Simulation summary

Ba6Ge2O in P21/c, #14; r²SCAN; pressure derivative of the band gap -45.8 meV/GPa; calculated dE_g/d ln V 1.01 eV; calculated V(∂Eg^dir/∂V) 1.01 eV; bulk modulus 22.2 GPa
CsNi(SCN)3 in P21/c, #14; r²SCAN; pressure derivative of the band gap -12.0 meV/GPa; calculated dE_g/d ln V 0.18 eV; calculated V(∂Eg^dir/∂V) -0.17 eV; logarithmic derivative of the magnetic moment with respect to volume 0.02; bulk modulus 14.9 GPa
silver gallium aluminum oxide Ag2GaAlO4 in I-4, #82; r²SCAN; pressure derivative of the band gap 2.0 meV/GPa; calculated dE_g/d ln V -0.24 eV; calculated V(∂Eg^dir/∂V) -0.27 eV; bulk modulus 119 GPa
TaNb2O7F in Cmmm, #65; r²SCAN; pressure derivative of the band gap 12.7 meV/GPa; calculated dE_g/d ln V -3.06 eV; calculated V(∂Eg^dir/∂V) -3.63 eV; bulk modulus 241 GPa
C12H14Cl2N2Sn in P21/c, #14; r2SCAN+rVV10; pressure derivative of the band gap -36.9 meV/GPa; calculated dE_g/d ln V 0.44 eV; calculated V(∂Eg^dir/∂V) 0.33 eV; bulk modulus 11.8 GPa
magnesium zinc manganese oxide Mg14ZnMnO16 in P4/mmm, #123; r2SCAN+U; pressure derivative of the band gap 24.7 meV/GPa; calculated dE_g/d ln V -4.13 eV; logarithmic derivative of the magnetic moment with respect to volume 0.05; bulk modulus 167 GPa
WP4O12 in C2/c, #15; r2SCAN+U; pressure derivative of the band gap 43.3 meV/GPa; calculated dE_g/d ln V -1.74 eV; calculated V(∂Eg^dir/∂V) -1.73 eV; logarithmic derivative of the magnetic moment with respect to volume -0.05; bulk modulus 40.1 GPa
lutetium tungsten oxide Lu6WO12 in R-3, #148; r²SCAN; pressure derivative of the band gap -22.0 meV/GPa; calculated dE_g/d ln V 3.65 eV; calculated V(∂Eg^dir/∂V) 3.52 eV; bulk modulus 166 GPa
Ga4NbO8 in C2/m; r²SCAN; pressure derivative of the band gap -6.2 meV/GPa; calculated dE_g/d ln V 0.97 eV; calculated V(∂Eg^dir/∂V) -0.63 eV; bulk modulus 156 GPa
mercury zinc telluride Hg2ZnTe3 in Cc, #9; r2SCAN+rVV10; pressure derivative of the band gap 69.3 meV/GPa; calculated dE_g/d ln V -3.19 eV; calculated V(∂Eg^dir/∂V) -3.19 eV; bulk modulus 46.1 GPa
NaNbS6 in Cc; r²SCAN; pressure derivative of the band gap -17.0 meV/GPa; calculated dE_g/d ln V 0.38 eV; calculated V(∂Eg^dir/∂V) -0.04 eV; bulk modulus 22.2 GPa
strontium chromium oxide Sr3Cr2O8 in C2, #5; r2SCAN+U; pressure derivative of the band gap -4.8 meV/GPa; calculated dE_g/d ln V 0.42 eV; calculated V(∂Eg^dir/∂V) 0.21 eV; logarithmic derivative of the magnetic moment with respect to volume 0.16; bulk modulus 87.9 GPa
thorium selenide ThSe2 in Pnma, #62; r2SCAN+rVV10; pressure derivative of the band gap -51.8 meV/GPa; calculated dE_g/d ln V 4.51 eV; calculated V(∂Eg^dir/∂V) 4.51 eV; bulk modulus 87.0 GPa
copper gold indium telluride CuAuIn2Te4 in I-4, #82; r2SCAN+rVV10; pressure derivative of the band gap 61.6 meV/GPa; calculated dE_g/d ln V -3.20 eV; calculated V(∂Eg^dir/∂V) -3.20 eV; bulk modulus 52.0 GPa
Ca5As2OS in Cmc21, #36; r²SCAN; pressure derivative of the band gap -2.7 meV/GPa; calculated dE_g/d ln V 0.11 eV; calculated V(∂Eg^dir/∂V) 0.11 eV; bulk modulus 41.2 GPa
Ca3SiO5 in P63mc, #186; r²SCAN; pressure derivative of the band gap -17.1 meV/GPa; calculated dE_g/d ln V 1.75 eV; calculated V(∂Eg^dir/∂V) 1.68 eV; bulk modulus 102 GPa